Computed values

r2SCAN predicts that Mo2TaTiGe2 (#99) has a density of 9.741 g/cm³, a mean distance to the nearest neighbour of 2.610 Å, a lattice constant a of 3.696 Å, a lattice constant c of 7.061 Å and a mean distance from the Mo site to its 8 nearest neighbours of 2.661 Å.
optB88-vdW gives tetragonal WO3 (#129) a calculated band gap of 0.56 eV. When WO3 (monoclinic, P21/c) is measured, the band gap is 2.8 eV.
HSE06 gives ordered In0.75Al0.25P0.75Sb0.25 (#25) (+3% (100) biaxial strain, out-of-plane dimension fixed) a calculated smallest direct gap of 0.750 eV, an energy relative to the unstrained cell of 21.89 meV/atom and a mean in-plane stress, positive in tension of 4.155 GPa.
Hartree-Fock gives AlB2PAs2 (#44) (uniaxial strain ε = -1% along [010]) a calculated smallest direct gap of 7.962 eV.
r2SCAN+D3(BJ) gives Sn3SeS5 (#146) (uniaxial strain ε = -0.75% along [11-20]) (remark: without LO-TO splitting) a top optical phonon of 338 cm⁻¹.
LDA gives Au5AgPt2 (#139) (uniaxial strain ε = -2% along [110]) a density of states within about 0.2 eV of the Fermi level of 0.434 states/eV per atom.
PET-OMat-S (machine-learned potential) predicts that Al4GaN2As3 (#119) has an energy of formation of -0.50 eV per atom.
B3LYP predicts that Sn3CdCaO8 (#8) has a calculated smallest direct gap of 4.011 eV.
PBEsol gives PtAu (R-3m) an elastic constant C13 of 179.2 GPa, an elastic constant C33 of 314.9 GPa, an elastic constant C44 of 36.71 GPa, a Poisson's ratio (Hill average) of 0.388, a longitudinal speed of sound in a polycrystal of 3.861 km/s and a transverse speed of sound in a polycrystal of 1.650 km/s.
PET-OMat-S (machine-learned potential) predicts that Al2CuPt2 (#156) (remark: without LO-TO splitting) has a top optical phonon of 337 cm⁻¹.
r2SCAN gives SnPbAg2Cl6 (#146) a mean electronic relative permittivity of 4.021, a long-wavelength refractive index (mean over directions) of 2.005 and a birefringence (extraordinary less ordinary index) of -0.055.
BEEF-vdW gives AlPtMo3Nb3 (#146) a volume of 16.5 Å³ per atom.